Rh(111)/double-layer graphene coincidence interface containing Ta, most stable site, one solute atom per 0.81 nm², matched at 13:16 surface cells, rotated by 13.9°, graphene strained by -1.6% and -1.6% / r2SCAN+rVV10 (remark: an idealized interface, with no sites tried inside the graphene) / closest Ta-Rh separation at the solute atom: 2.61 Å / q_Bader of the Ta solute: 1.67 e / Hirshfeld spin moment of the Ta solute: 0.00 μ_B / Voronoi polyhedral volume of the Ta solute atom: 13.5 Å^3
m-HfO2, lithium at an interstitial site paired with a tin atom occupying a hafnium lattice site, charge 0, spin 1/2, about C1 symmetry, nucleus: O with 1 Li at 2.07 Å, 3 Hf at 2.17 to 2.20 Å and 1 Sn at 2.45 Å, 2.45 Å from the atom with the most spin / HSE06 (remark: this charge is never the stable one) / p-projected spin magnetization within the atom's PAW sphere: 0.055 electrons
HNMe2 adsorbed on hydroxylated monoclinic ZrO2(-111), with 2.3 terminal OH, 2.3 bridging OH and 2.3 H2O per nm², coverage 0.75 per nm², intact / RPBE-D3//r2SCAN+rVV10 (remark: not checked against measurements) / E_ads (negative for stable adsorption): -1.10 eV
amorphous multicomponent oxide with In, Ga and Zn cations in a mole ratio of 3:2:1, O atom (bonded to 3 In at 2.11 to 2.20 Å), defect-free, quenched sample 8 / HSE06 on r2SCAN geometries (remark: such values missed their lab check; a learned potential made the glass) / ¹⁷O quadrupolar coupling constant C_Q: 5.70 MHz